amorphous InGaZnO<sub>4</sub>, Zn atom (bonded to 4 O; 3.47 Å from the defect) at an O vacancy (charge +2; the missing O was bonded to 1 In, 2 Ga and 1 Zn; nearest metals In at 2.3 Å, Zn at 2.3 Å, Ga at 2.4 Å, Ga at 2.7 Å and Ga at 2.9 Å); r2SCAN meta-GGA (remark: not checked against measurements; a learned potential made the glass; includes a lasting rearrangement of the glass; without the cell's charged background, about 0.2 eV higher per unit of positive charge; with the core hole its sign may differ); initial-state contribution to the Zn 1s binding energy shift from the average over Zn atoms in the defect-free film 0.08 eV; initial-state contribution to the Zn 1s binding energy shift, referenced to the same atom with no defect present -0.02 eV